- nitrogen vacancy near the Si$_3$N$_4$/Si(001) interface, 3.2 Å from interface 1 on the amorphous Si$_3$N$_4$ side, bonded to 3 Si atoms, E$_F$ at the valence-band top of Si, relative to molecular N$_2$: HSE06 (remark: one site in one model; the defect moves or rebonds away from this site; not checked against measurements) formation energy (charge -1) 3.62 eV
- amorphous HfO$_2$ with a surface OH density of 6.7 nm⁻², Cl atom (bonded to Si; accepting an H bond from O; one of 3 alike) of intact adsorbed SiCl4, adsorbate coverage of 0.84 per nm²: HSE06 ΔSCF on r²SCAN+rVV10 geometries (remark: its lab check passed, but had no case like this; one small patch, and a learned potential made the glass; at best metastable, as a reacted form is lower) core-level Cl 2p3/2 binding energy (from the vacuum level of the adsorbate-free surface, calibrated to one measured line) 202.93 eV
- reaction N2H4* → 2 NH2* on Ru(0001) precovered with 1.9 (EtCp) per nm², supercell area of 1.59 nm²: r²SCAN+rVV10//rev-vdW-DF2 (remark: the same calculation in rev-vdW-DF2 missed its lab check on clean surfaces' barriers) activation barrier from the adsorbed reactant 0.33 eV, reverse activation barrier from the separately adsorbed products 2.24 eV
- the reaction Al(CH3)Br* → AlBr* + CH3* on Al-terminated γ-TiAl(110): r²SCAN+rVV10//rev-vdW-DF2 (remark: this method puts whole depositions too far uphill; the slab's lower magnetic state isn't used) reaction energy (each species adsorbed separately) 0.42 eV